Computed values

| Compound | Case | Functional | Remark | Result |
|---|---|---|---|---|
| gas-phase oxidative addition TaHCp2 + GeH4 → TaH2(GeH3)Cp2 | - | PW6B95-D3(BJ)//ωB97X-D3(BJ) | the same calculation in ωB97M-V missed its lab check on activation energies; DFT didn't confirm the whole path; strong spin-orbit coupling is left out | TS enthalpy at 298 K vs. separated reactants (triplet path, step 1 of 2) 84.2 kJ/mol |
| gas-phase silylation Rh(Me-amd)(CO)2 + Si2H6 → Rh(SiH3)(CO)2 + SiH3N(C(CH3)(NCH3))(CH3) | Me-amd: N,N'-dimethylacetamidinate | r2SCAN-D4//ωB97X-D3(BJ) | not checked against measurements | TS enthalpy at 298 K relative to separated reactants (singlet pathway, step 1 of 2) 36.9 kJ/mol |
| gas-phase SiH₂Cl₂ activation by IrCl₃ through oxidative addition to yield IrH(SiHCl₂)Cl₃ | - | PBE0-D3(BJ)//ωB97X-D3(BJ) | the same calculation in ωB97M-V missed its lab check on activation energies; strong spin-orbit coupling is left out | TS enthalpy at 298 K vs. separated reactants (triplet path, step 2 of 2) -77.5 kJ/mol |
| gas-phase ligand exchange Rh(acac)(cod) + AlI3 → Rh(cod)I + Al(acac)I2 | acac: acetylacetonate, cod: 1,5-cyclooctadiene | r2SCAN-D4//ωB97X-D3(BJ) | not checked against measurements; a far lower saddle may exist | TS enthalpy at 298 K relative to separated reactants (singlet pathway, step 2 of 2) -123.4 kJ/mol |
| gas-phase ligand exchange W((CH3)3CN)2(N(CH3)2)2 + BH3 → WH((CH3)3CN)2(N(CH3)2) + BH2N(CH3)2 | - | ωB97M-V//ωB97X-D3(BJ) | not checked against measurements | TS enthalpy at 298 K relative to separated reactants (singlet pathway, step 2 of 2) -98.8 kJ/mol |
| the gas-phase ligand exchange Co(acac)2 + AlH(CH3)2 → CoH(acac) + Al(acac)(CH3)2 | acac: acetylacetonate | PBE0-D3(BJ)//ωB97X-D3(BJ) | not checked against measurements | transition-state enthalpy (298 K, quartet, step 2 of 2) relative to infinitely separated reactants -100.9 kJ/mol |